formula & symmetry & case & theory & remark & result \\
\hline
platinum & Fm-3m & non-close-packed step running along [11-2] on the (111) surface, no reconstruction, monolayer-high, from the (354) vicinal surface with 11.1 Å wide terraces & RPBE on rescaled PBEsol geometries & such dipoles came out smaller than the few measured ones & electric dipole moment of one repeat length of step (positive for work function change ΔΦ < 0) 0.260 D \\
gaseous NbCl5(PMe3) & - & name: pentachloro(trimethylphosphine)niobium & ωB97M-V without VV10//ωB97X-D3(BJ) & not checked against measurements & electronic contribution to the mean static polarizability 27.5 Å3 \\
pre-reaction complex of the gas-phase protolysis NbI5 + CH3CH(CH3)OH → Nb(CH3CH(CH3)O)I4 + HI & - & S = 0 & ωB97X-D3(BJ) & - & entropy relative to the separated reactants at 298 K and 1 bar -171.9 J/(mol K); sum of Hirshfeld charges on the atoms of the first reactant -0.16 e \\
the aqueous cleavage of the Zr-N bond of ZrF3-NH2 (a cluster model of the oxidised surface of a nitride of Zr) by water & - & 3 further explicit waters, in pure water, hydrolysis & ωB97M-V/SMD//B3LYP-D4 & this method missed its lab check; the metal has fewer neighbors than in many solids, so may react far more easily than its film; the metal may hold too few waters; ωB97M-V's barriers on metals are below measured ones & gas-phase electronic energy term in the Gibbs free energy barrier ΔG‡ at 25 °C 84.6 kJ mol⁻¹; continuum solvation contribution to the Gibbs energy of activation at 25 °C -47.0 kJ mol⁻¹; zero-point component ΔE_ZPE of the Gibbs activation energy at 25 °C 2.9 kJ mol⁻¹; thermal enthalpy term in the activation free energy at 25 °C -3.1 kJ mol⁻¹; ΔG‡ − ΔH‡ at 25 °C (entropic term, −TΔS‡) 8.5 kJ mol⁻¹ \\
extra Ir atom in methyl-doped organosilicate glass (SiCOH) at one CH3 to three Si & - & energetically preferred site of each cell, arithmetic mean over cells & DD-PBE0 on r2SCAN geometries & not checked against measurements; the glass is a bond-switching model & (+/0) level relative to the valence band maximum 4.79 eV; (0/−) level relative to the valence band maximum 6.55 eV \\
a single Nb adatom at a B step (with a triangular microfacet) of Ir(111) & - & - & transition-state theory on RPBE with r2SCAN+rVV10's prefactor & the same calculation in r2SCAN+rVV10 missed its lab check on barriers & rate constant k(25 °C) per path for hops along the step's lower edge 11 s⁻¹; rate constant k(100 °C) per path for hops along the step's lower edge 2000 s⁻¹; rate constant k(250 °C) per path for hops along the step's lower edge 720000 s⁻¹; rate constant k(400 °C) per path for hops along the step's lower edge 1.9e+07 s⁻¹ \\
In3AlAs4 & P-43m & Ag on Al's site, an ordered alloy & r2SCAN+rVV10 & this charge state isn't settled & Bader charge on Ag for defect charge state q = 0 0.13 e \\
monoclinic hafnium(IV) oxide & P21/c & Si_Hf–W_Hf, spin magnetic moments of 1 and 2 μB in charge states -1 and -2, respectively, metastable in charge state -2 & DD-r2SCAN & may be a broken-symmetry spin state; the host also self-traps holes; such values missed their lab check & photoluminescence linewidth at 0 K for recombination of a valence-band hole with the defect in charge state -2 0.62 eV \\
Pt(MeCp)Me3 adsorbed on bare In0.5Ga0.5As(110) & - & molecular adsorption, coverage 0.69 nm⁻² & ωB97M-V//r2SCAN+rVV10 & the same calculation in r2SCAN+rVV10 missed its lab check; partly dissociated, with a bond stretched by over 18%; the alloy is an ordered stand-in & adsorption energy (negative if bound) -0.81 eV \\
gaseous MoCpMe & - & name: (cyclopentadienyl)(methyl)molybdenum & binary-encounter-Bethe (BEB) theory on G0W0 levels//ωB97X-D3(BJ) & not checked against measurements & peak electron-impact total ionization cross section (TICS) 23.2 Å²; electron energy at the peak of the ionisation cross section 66 eV \\
Mo((CH3)3CN)2(N(CH3)2)2* → Mo((CH3)3CN)(N(CH3)2)2* + (CH3)3CN* on Mo(321) at an O precoverage of 7.8 nm⁻² & - & surface cell area 1.67 nm² & harmonic transition-state theory on RPBE//rev-vdW-DF2 & may be too fast, as any rise to the separated fragments isn't counted & base-10 logarithm of the reaction probability per incident gas molecule at 300 °C, if not blocked by the layer -25.2 \\
4H-carborundum & - & As_i defect, 4H polytype, neutral, 1 unpaired electron(s) & r2SCAN + T-matrix & not checked against measurements; leaves out scattering by the defect's spin or reorientation & ν_res, lowest resonant scattering frequency of phonons, sharp or broad, from phase shifts 4.8 THz \\
hafnium zirconate & Pc & C_O–Ga_Hf, alloy with ordered site occupancies, energetically preferred defect structure taken separately for each charge & DFT-HSE06 & its two charges lie on unlike sites or axes; not checked against measurements & Fermi level above EV at which the stable charge state changes between +3 and +1, for a hydrostatic volume change of -1.5% 3.009 eV; Fermi level above EV at which the stable charge state changes between +3 and +1, for a hydrostatic volume change of +1.5% 3.099 eV; ε(+3/+1) − E_VBM at -2% biaxial (001) strain 2.757 eV; ε(+3/+1) − E_VBM at +2% biaxial (001) strain 3.305 eV; Fermi level above EV at which the stable charge state changes between +3 and +1, at -1% strain under uniaxial stress along [100] 2.967 eV; Fermi level above EV at which the stable charge state changes between +3 and +1, at +1% strain under uniaxial stress along [100] 3.137 eV \\
monoclinic gallium sesquioxide & - & Li_Ga defect, charge -1, spin 1/2, on the Ga site with 4 O at a mean 1.84 Å, about Cs symmetry, nucleus: O with 2 Ga at 2.01 Å and 1 Li at 2.03 Å, with the most spin & DD-PBE0 on HSE06 geometries & - & ¹⁷O A_iso -48.8 MHz; electron–nuclear dipolar coupling constant T for ¹⁷O (A∥ = A_iso + 2T) -135 MHz; e²qQ/h for ¹⁷O -14.8 MHz; Voronoi spin population of the atom 0.922 electrons \\
pristine AlN(10-10) & - & ordered monolayer of the amine C18H39N (R-NH2 → RNH2*, R = octadecyl), 2-molecule cell, 4.32 molecules/nm² & r2SCAN+rVV10 on rev-vdW-DF2 geometries & not checked against measurements; protons moved, so the layer isn't quite the equation's product & ΔE_rxn per molecule (vs uncoated surface + gas, negative if favourable) -4.05 eV \\
dititanium nitride & P42/mnm & phosphorus trapped by the nitrogen vacancy, P coordinated by 6 Ti, vacancy formation energy included, P referenced to P2 gas and removed N to elemental N & PBEsol on rescaled r2SCAN geometries & not checked against measurements & energy of solution ΔE_sol (ZPE not included) 2.20 eV; solution energy E_sol with r²SCAN ZPE 2.27 eV \\
a-SiO2 with surface Si–CH3 groups (4.1 nm⁻²) & - & one impact of a neutral 15 eV Ar atom, perpendicular incidence, impact site 0.1 Å from the centre of the largest hollow among the top atoms, path missing O (1.7 Å below the top) by 1.83 Å and O (2.5 Å below the top) by 1.53 Å, slab temperature 0 K, depth origin at the host's highest atom, increasing downward & r2SCAN molecular dynamics & the total energy wasn't well conserved; one trajectory, not a mean; a learned potential made the glass & kinetic energy (KE) of the bombarding particle after 1.3 fs 15.03 eV; kinetic energy (KE) of the bombarding particle after 8.8 fs 14.96 eV; kinetic energy (KE) of the bombarding particle after 16.3 fs 14.67 eV; kinetic energy (KE) of the bombarding particle after 23.8 fs 13.90 eV; kinetic energy (KE) of the bombarding particle after 32.8 fs 12.05 eV; kinetic energy (KE) of the bombarding particle after 41.8 fs 9.83 eV \\
bare MgO(100) & - & ordered monolayer of C6H6O (R-OH → RO* + H*, R = phenyl, H* on a surface anion), 3.79 molecules per nm², 2 per cell & BEEF-vdW on rev-vdW-DF2 geometries & this kind of calculation missed its lab check; such changes were mostly too negative; protons moved, so the layer isn't quite the equation's product & work function shift ΔΦ on coating (vacuum-level step, excluding band bending) 0.77 eV \\
hydroxylated α-Al2O3(0001), with 5.1 terminal OH and 5.1 bridging OH per nm² & - & reaction O-H* + AlCl3 → O-AlCl2* + HCl (first ligand exchange), 1.37 nm² cell & HSE06-D3(BJ)//r2SCAN+rVV10 & - & calculated E_gap (thin slab, incl. surface states, before reaction) 6.73 eV; vacuum-referenced highest occupied level of the unreacted slab -8.36 eV; position of the initial slab's lowest empty electronic state relative to E_vac -1.63 eV; calculated thin-slab band gap with surface states for the product surface after any gaseous product has desorbed 6.38 eV; highest occupied level of the slab relative to the vacuum level after the reaction and removal of any gaseous product -8.35 eV; vacuum-referenced LUMO level of the slab after the step and desorption of any gaseous product -1.96 eV \\
W monomer on Ru(0001) with a quarter of the first-layer atoms replaced by Mg & - & - & transition-state theory on RPBE with PBEsol's prefactor & not checked against measurements; the added element's arrangement is assumed & adatom hop rate per path along the easy diffusion direction at 25 °C 4.1e-29 s⁻¹; adatom hop rate per path along the easy diffusion direction at 100 °C 6.8e-21 s⁻¹; adatom hop rate per path along the easy diffusion direction at 250 °C 1.6e-11 s⁻¹; adatom hop rate per path along the easy diffusion direction at 400 °C 2.5e-06 s⁻¹ \\
aqueous Si(OH)2F-OSiH3 + HF2⁻ reaction (Si–O cleavage, SiO2 cluster model) & - & explicit solvation by 4 further H2O, 1 mol dm⁻³ etchant, associative mechanism as an alternative to the lowest route found & ωB97M-V/C-PCM//B3LYP-D4 & this method missed its lab check & ΔG‡ at 25 °C (maximum rise in G from the reactants or any prior minimum) 34.0 kJ mol⁻¹ \\
gaseous SiF3(hmds) & - & name: (bis(trimethylsilyl)amino)trifluorosilane & G0W0@ωB97X-D3(BJ)//ωB97X-D3(BJ) & - & EB of occupied level 7 (numbered from the HOMO, degenerate levels grouped) 14.0 eV; EB of occupied level 8 (numbered from the HOMO, degenerate levels grouped) 14.4 eV; EB of occupied level 9 (numbered from the HOMO, degenerate levels grouped) 14.5 eV; EB of occupied level 10 (numbered from the HOMO, degenerate levels grouped) 14.9 eV; EB of occupied level 11 (numbered from the HOMO, degenerate levels grouped) 14.9 eV; EB of occupied level 12 (numbered from the HOMO, degenerate levels grouped) 15.0 eV \\
Si(100)-(2×1):H,OH with one of each on every dimer and all OH along the same edge of the row & - & N atom (bonded to 2 C and Ta; N-C 1.45 Å, N-Ta 2.06 Å; one of 4 alike) of intact adsorbed Ta(NMe2)5, at a coverage of 0.85/nm² & PBEsol ΔSCF on r2SCAN+rVV10 geometries & not checked against measurements; the surface is metastable, as it has a lower form & core-level N 1s binding-energy shift relative to N bonded to 2 C and Ta in gaseous Ta(NMe2)5, a mean over 5 such atoms -0.94 eV \\
otherwise H-covered Ge(001) with a (2×1) reconstruction & - & reaction Ga(C2H5)3(g) → Ga(C2H5)2* + C2H5* (dissociative adsorption) at the two atoms of one dimer (bare Ge and bare Ge), 2.56 nm² surface cell & transition-state theory on rev-vdW-DF2//r2SCAN+rVV10 & r2SCAN+rVV10 missed its lab check on barriers & log10 of the rate constant in s⁻¹ from the adsorbed state at 300 °C 7.9; log10 of the rate constant in s⁻¹ from the adsorbed state at 400 °C 8.5; log10 of the rate constant in s⁻¹ from the adsorbed state at 500 °C 9.0 \\